[WC] trigonal CsMnFeCl6 (#163) (remark: not the ground state; doubtful: it includes the strain energy of another functional's geometry): energy of formation = -1.29 eV/atom
[PET-MAD-S 1.6 (machine-learned potential)] BaSiF (R-3m): energy of formation = -2.27 eV/atom
[SevenNet-l3i5 (machine-learned potential)] tetragonal NiAgGa4 (#123) (remark: doubtful: it relaxed to a cell whose proportions differ from the given one's by over 8%): energy of formation = -0.19 eV/atom
[r2SCAN] cubic PuAl3: energy of formation = -0.40 eV/atom; vs measured: PuAl3 (phase not stated): formation enthalpy = -180.8 kJ/mol, or -0.4685 eV/atom
[HSE06] monoclinic Hf4Mo (#12): energy of formation = 0.06 eV/atom
[vdW-DF-C09] monoclinic K3InH2F4 (#12) (remark: doubtful: it includes the strain energy of another functional's geometry): energy of formation = -2.10 eV/atom
[LDA] Au2InSn (P4/mmm): energy of formation = -0.06 eV/atom
[MACE-MPA-0 (machine-learned potential)] hexagonal Y2TiAu6 (#191): energy of formation = -0.55 eV/atom
[LDA] trigonal BaTaIrO6 (#149) (remark: doubtful: it includes the strain energy of another functional's geometry): energy of formation = -2.35 eV/atom
[PBEsol] PbBiAsO5 (P-1): energy of formation = -1.35 eV/atom
[optPBE-vdW] rhombohedral InGa4Al2As7 (#160) (remark: doubtful: it includes the strain energy of another functional's geometry): energy of formation = -0.36 eV/atom
[optPBE-vdW] monoclinic LaAu2GaO4 (#12): energy of formation = -1.73 eV/atom
[PBEsol] tetragonal Sn2ZrO4 (#135): energy of formation = -2.20 eV/atom
[r2SCAN] Cu2ZnTiS2Se2 (Fmm2): energy of formation = -0.82 eV/atom
[HSE06] tetragonal MgCdZn2Se4 (#121): energy of formation = -0.97 eV/atom
[r2SCAN] spinel CuInSnS4 (#74): energy of formation = -0.60 eV/atom
[GAM] orthorhombic KNaNb2Se6 (#35) (remark: doubtful: it relaxed to a cell whose proportions differ from the given one's by over 8%): energy of formation = -0.54 eV/atom
[PBEsol] tetragonal cesium lithium tungstate (#82): energy of formation = -2.22 eV/atom
[PET-OMat-S (machine-learned potential)] tetragonal NaAlTe2 (#122) (remark: doubtful: it relaxed to a cell whose proportions differ from the given one's by over 8%): energy of formation = -0.69 eV/atom
[HSE06] BeCu3S4 (P-43m): energy of formation = -0.35 eV/atom
[AM05] orthorhombic MgSn2ZnTe4 (#25): energy of formation = -0.22 eV/atom
[r2SCAN+rVV10+SOC] Ba2Ag4InPb3 (P-4m2): energy of formation = -0.34 eV/atom
[LAK] monoclinic Ge2ZrSnO6 (#6) (remark: doubtful: it includes the strain energy of another functional's geometry): energy of formation = -2.12 eV/atom
[r2SCAN] tetragonal Ni4BSi (#123): energy of formation = -0.29 eV/atom